Crystal, Space group, System, Method, Result
GdFe2B2, I4/mmm, "neutral Gd-on-Fe antisite, 25-atom cell", PBEsol, N(E) within ~0.4 eV of E_F 0.835 states/eV per atom; spin polarisation of the electronic states near the Fermi level -15.67 %; M_tot per cell 46.87 μ_B; largest local spin magnetic moment μ_spin 6.961 μ_B
Y2Ir4CuP3, P-4m2, -, PBEsol, N(E) within ~0.4 eV of E_F 0.354 states/eV per atom
YCuMnGe2, I-4m2, "neutral Ge-on-Cu antisite, 25-atom cell", r²SCAN+rVV10, N(E) within ~0.4 eV of E_F 0.348 states/eV per atom; spin polarisation of the electronic states near the Fermi level -26.20 %; M_tot per cell 17.51 μ_B; largest local spin magnetic moment μ_spin 3.579 μ_B
MgNi4Sb, F-43m, "Mg-site In (InMg), sublattice concentration 1/4", PBEsol, N(E) within ~0.4 eV of E_F 0.980 states/eV per atom